With DFT (r2SCAN), we obtain for the (001) surface of Pr13In4As10 [Immm] (remark: on the Pr side of (001), next to In and Pr) a dissociative adsorption barrier of gas-phase H2 (r2SCAN) of 0.09 eV, a r2SCAN H2* dissociation barrier of 0.18 eV and a TS energy for H2 bond scission calculated with the r2SCAN meta-GGA of 0.09 eV.
With r²SCANh, we obtain for AgZn7Al7GeP8S8 [R3m] a computed band-gap energy of 1.6 eV.
Calculations on Cd2TeS [#160] with r²SCAN+rVV10 yield a mean atomic volume of 30 Å3/atom.
With r²SCAN+U+rVV10, we obtain for Cu5Ga5O10N2 [#10] a G of 21 GPa and a tensile modulus of 56 GPa.
With DFT (r2SCAN), we obtain for the (100) surface of Er3ZnN [Pnma] a work function Φ of 2.6 eV.
With optB88-vdW, we obtain for SrCaCuO2I2 [#104] a density of 4.79 g/cm3, a formation energy ΔE_cp relative to the most competing phases of 37 meV atom⁻¹ and a density of states at the Fermi level of 0.16 per eV per atom.
With DFT (r2SCAN), we obtain for Zr8Pb3C7 (zirconium lead carbide) [#166] a mean atomic volume of 17 Å3/atom.
With DFT (r2SCAN), we obtain for the (001) face of Sc2Fe3Si5 (scandium iron silicide) [#128] a surface formation energy of 1.7 J/m^2.
Calculations on the (100) face of In3AlP4 (indium aluminum phosphide) [#215] with DFT (r2SCAN) yield a surface formation energy of 1.0 J/m^2.
With r²SCAN+rVV10, we obtain for the (100) face of BaSb3 (barium antimonide) [#12] a work function Φ of 4.0 eV.
Calculations on the (011) face of SnGe2 (tin germanide) [#74] with DFT (r2SCAN) yield a work function Φ of 4.6 eV.
With PET-MAD, on structures that it relaxed and DFT didn't, we obtain for the (201) face of HfTi3N4 (hafnium titanium nitride) [#65] (remark: on (201), next to Hf and N) an activation energy for dissociative chemisorption of H2(g) (ML potential energies and geometries) of 0.86 eV, a transition-state energy for H2 dissociation (MLIP energies and geometries) of 0.86 eV and a H2 dissociation final-state energy E_FS (adjacent fragments, ML potential energies and geometries) of 0.67 eV.
Calculations on substitutional lithium on the zinc site in K2Zn6O7 (potassium zinc oxide) [#136] with the study of a defect (r²SCAN+rVV10, against HSE06's band edges, with one trapped carrier's self-interaction removed) yield a dopant formation energy at mid-gap of 0.30 eV.
With r²SCAN+rVV10, we obtain for the (110) face of K3BiTe3 (potassium bismuth telluride) [#198] a surface formation energy of 0.3 J/m^2.
Calculations on Na3LuF6 (sodium lutetium fluoride) [#206] with DFT (r2SCAN) yield a formation energy from the elements of -3.5 eV per atom.
With hybrid DFT (HSE06), we obtain for Ca2AgTaO6 (calcium silver tantalum oxide) [#11] a computed band-gap energy of 1.7 eV.